Calculated properties

| Formula | Symmetry | Case | Functional | Result | measured |
|---|---|---|---|---|---|
| NiAs-type MgTe | - | Bi_Te defect, 1 in 24 | r²SCAN | cell parameter a 4.206 Å; c-axis length 6.898 Å; average distance from the dopant site to its 6 nearest neighbors 2.995 Å; per-atom volume change ΔV/V0 0.374 % | - |
| Ga2In2P3As | R3m | - | GGA-PBE | cell parameter a 4.092 Å; c-axis length 40.34 Å | - |
| PbGeSi4 | P3m1 | - | r²SCAN | cell parameter a 4.037 Å; c-axis length 9.948 Å | - |
| Ru | - | (111) film, about 11 Å thick | GGA-PBEsol | cell parameter a 2.664 Å; average nearest-neighbor distance 2.600 Å; distance between the outermost atomic planes 8.552 Å | - |
| ordered Zr0.5Ti0.5O2 | Pmn2_1 | - | GGA-PBEsol | cell parameter a 3.896 Å; b 6.241 Å; c-axis length 9.275 Å; theoretical density 2.991 g/cm³; average nearest-neighbor distance 1.885 Å; minimum atomic pair distance r_min 1.792 Å | Zr0.5Ti0.5O2 (orthorhombic, Pbcn): density 5.15 g/cm³ (theoretical density from unit cell) |
| VSbO5 | Pm | - | GGA-PBEsol | cell parameter a 3.810 Å; b 3.678 Å; c-axis length 6.585 Å; theoretical density 4.734 g/cm³; average nearest-neighbor distance 1.831 Å; mean nearest-neighbour (NN) distance of vanadium for a coordination number of 6 1.914 Å | - |
| palladium nickel telluride (Pd5NiTe6) | P-3m1 | - | GGA-PBE | cell parameter a 4.183 Å; c-axis length 17.00 Å | - |
| ZnMgPI | P3m1 | - | GGA-PBEsol | cell parameter a 4.275 Å; c-axis length 7.027 Å; theoretical density 3.697 g/cm³; average nearest-neighbor distance 2.442 Å; minimum atomic pair distance r_min 2.223 Å | - |
| NaCl-type SrS | - | Cl_S defect, 1 in 16 | GGA-PBE | cell parameter a 6.048 Å; average distance from the dopant site to its 6 nearest neighbors 3.123 Å; per-atom volume change ΔV/V0 -0.402 % | - |
| SnSi2C3 | Imm2 | P_C defect (4-fold site), 1 in 15 | GGA-PBE | cell parameter a 3.261 Å; b 9.949 Å; c-axis length 4.667 Å; average distance from the dopant site to its 2 nearest neighbors 2.190 Å; per-atom volume change ΔV/V0 3.521 % | - |
| Ti-Nb-Al compound Ti2NbAl3 | P-3m1 | - | GGA-PBEsol | cell parameter a 4.508 Å; c-axis length 5.484 Å; theoretical density 4.639 g/cm³; average nearest-neighbor distance 2.667 Å; minimum atomic pair distance r_min 2.629 Å | - |
| tiemannite (HgSe) | - | - | r²SCAN | cell parameter a 6.193 Å; theoretical density 7.818 g/cm³; average nearest-neighbor distance 2.682 Å; minimum atomic pair distance r_min 2.682 Å | a = 6.07 Å (zinc blende, 300 K), density 8.239 g/cm³ (tiemannite, calculated from X-ray cell) |
| CuLaOTe | P4/nmm | Mg_Cu defect, 25% Mg | GGA-PBE | cell parameter a 4.207 Å; c-axis length 9.741 Å; average distance from the dopant site to its 8 nearest neighbors 2.875 Å; per-atom volume change ΔV/V0 4.186 % | - |
| ZnZr2NiIn | Cmmm | - | GGA-PBE | cell parameter a 10.27 Å; b 10.39 Å; c-axis length 3.457 Å; theoretical density 7.586 g/cm³; average nearest-neighbor distance 2.636 Å; mean nearest-neighbour (NN) distance of nickel for a coordination number of 9 2.706 Å | - |
| Cd-Zn compound CdZn5 | P-6m2 | In_Zn defect (site 3 of 3), 1 in 20 | r²SCAN | cell parameter a 2.914 Å; c-axis length 13.13 Å; average distance from the dopant site to its 12 nearest neighbors 2.865 Å; per-atom volume change ΔV/V0 3.288 % | - |
| titanium tantalum silicide (TiTaSi2) | R-3m | - | GGA-PBE | cell parameter a 3.602 Å; c-axis length 17.90 Å | - |
| Be2B | - | (111) film, about 11 Å thick | GGA-PBE | cell parameter a 3.239 Å; average nearest-neighbor distance 1.952 Å; distance between the outermost atomic planes 8.845 Å | - |
| Zn2HgCdSe2S2 | Pm | Li_Hg defect, 1 in 4 | GGA-PBEsol | cell parameter a 6.917 Å; b 3.983 Å; c-axis length 7.080 Å; average distance from the dopant site to its 4 nearest neighbors 2.417 Å; per-atom volume change ΔV/V0 -2.216 % | - |
| ordered Ge2.5Si0.5N4 | I-4 | O_N defect (next to 2 Ge and 1 Si), 6.25% O | r²SCAN | cell parameter a 6.853 Å; c-axis length 6.672 Å; average distance from the dopant site to its 3 nearest neighbors 1.975 Å; per-atom volume change ΔV/V0 1.833 % | - |
| cobalt palladium silicide (CoPdSi) | P-62m | Al_Si defect (next to 6 Co and 3 Pd), 1 in 9 | GGA-PBEsol | cell parameter a 5.922 Å; c-axis length 3.653 Å; average distance from the dopant site to its 9 nearest neighbors 2.411 Å; per-atom volume change ΔV/V0 0.786 % | - |
| InCu3O2 | R-3m | - | GGA-PBE | cell parameter a 5.898 Å; c-axis length 9.808 Å; theoretical density 5.690 g/cm³; average nearest-neighbor distance 1.968 Å; minimum atomic pair distance r_min 1.855 Å | - |
| Mg-Mn-Ni compound Mg3MnNi2 | Fd-3m | Zn_Mn defect, 1 in 4 | GGA-PBEsol | cell parameter a 11.35 Å; average distance from the dopant site to its 6 nearest neighbors 2.454 Å; per-atom volume change ΔV/V0 0.659 % | - |
| ScGe2SbSe5 | P3m1 | - | rev-vdW-DF2 | cell parameter a 3.954 Å; c-axis length 15.95 Å; theoretical density 5.434 g/cm³; average nearest-neighbor distance 2.737 Å; average layer spacing d_avg 15.95 Å | - |
| SiC | Imm2 | In_Si defect (site 2 of 3), 1 in 15 | GGA-PBE | cell parameter a 3.134 Å; b 15.34 Å; c-axis length 4.693 Å; average distance from the dopant site to its 3 nearest neighbors 2.238 Å; per-atom volume change ΔV/V0 2.386 % | - |